{"compound": "InGaTe2", "space_group": "P3m1, No. 156", "system": "ultrathin sheet, 2 layers thick", "method": "HSEsol", "remark": "doubtful: this k-mesh is coarse for a metal", "electron affinity (EA) [eV]": 3.90}
{"compound": "CsCl-type TiRu", "system": "point defect Sc_{Ru}, 25% Sc substitution", "method": "LDA", "DOS within ~0.4 eV of EF [states/eV per atom]": 0.967}
{"compound": "Mg11ScB4N12", "space_group": "Cm", "system": "close pair", "method": "HSE06", "calculated largest gap near EF [eV]": 1.605, "calculated HOMO-LUMO energy gap ΔEHL [eV]": 1.605}
{"compound": "Ca2CrPO7", "space_group": "Cm, No. 8", "system": "neutral point defect V_{O} (site 2 of 5), 33-atom host supercell, chemical potentials taken from the elemental phases", "method": "WC", "remark": "doubtful: it includes the strain energy of another functional's geometry", "E_f [eV]": 4.31}